crystal  space group  functional  remark  energy of mixing from Ga2Al3Sb5 and Ga2Al3P5 in the Cm structure [meV/atom]
Ga2Al3Sb4P  Cm  PBEsol+D3(BJ)  doubtful: it includes the strain energy of another functional's geometry  30.36